Calculated properties

According to r²SCAN, TaTiVCu [Ama2] has a mean distance from Ta to its 14 nearest neighbours of 2.857 Å.

At the r²SCAN level, orthorhombic Ta2NbSi [Ama2, #40] shows a mean distance from Ta to its 14 nearest neighbours of 2.961 Å.